Formula & Symmetry & System & Method & Remark & Result \\
\hline
wurtzite indium antimonide & - & - & PET-OMAD-S (machine-learned potential) & - & min. optical phonon freq. at Γ (imag. as negative) 33.81 cm^-1 \\
CaCdO₂ & P4/mmm & - & vdW-DF-cx & - & atomic volume 14.3 Å3/atom \\
Mn2CoO3 & Immm & - & GGA-PBEsol & - & atomic volume 9.7 Å3/atom \\
SrCa₂F₆ & P3̄m1 & - & GGA-PBE & - & directional harmonic mean hole mass ⟨1/m_h*⟩⁻¹ 2.609 m_0; shear modulus (VRH average) 35.75 GPa; VRH-averaged elastic modulus E 91.85 GPa; elastic modulus C11 112.9 GPa; elastic modulus C12 47.18 GPa \\
CeYCo₆B₄ & P6/mmm & - & GGA-PBEsol & - & cell parameter a 4.956 Å; unit cell dimension c 5.980 Å; crystal density 8.171 g/cm3; ⟨d_NN⟩ 2.201 Å; minimum distance from Y to its nearest neighbors 2.861 Å; longest Y bond length in the first coordination shell 2.990 Å \\
B2 IrAl & Pm-3m & - & LDA & doubtful & density of states within about 0.2 eV of the Fermi energy 0.258 states/eV per atom \\
CoCu₂Al₃ & P4/mmm & - & GGA-PBE & - & net spin moment 0.08 μB per atom \\
Li₂AuSb & F4̄3m & - & GGA-PBEsol & - & min. optical phonon freq. at Γ (imag. as negative) 92.65 cm^-1 \\
B₂NP & Cm & uniaxial strain ε = +1.2% along [001] & PBE+D3 & - & calculated band gap 0.00 eV \\
HfSeTe & C2/m & - & GGA-PBE & - & DOS(E_F) 0.136 states/eV per atom \\
Rb6FeNiO5 & Cm & - & PBE+U & - & atomic volume 23.2 Å3/atom \\
rorisite (CaFCl) & P4/nmm & (100) biaxial strain, ε = +1.2% & GGA-PBE & - & ε_s 12.9 \\
GeC₃O₈ & C2 & uniaxial strain ε = +1% along [100] & HSEsol & - & calculated direct band gap 6.433 eV \\
GeSiO₄ & P321 & at a pressure of 6 GPa & rigid-ion Morse (force field) & - & atomic volume 16.0 Å3/atom \\
SnSi₅ & P3m1 & - & GFN1-xTB (tight binding) & - & bulk elastic modulus 76 GPa \\
magnesium metagermanate & P4mm & at a pressure of 0.5 GPa & PBE+D3(BJ) & doubtful & directional harmonic mean hole mass ⟨1/m_h*⟩⁻¹ 1.171 m_0 \\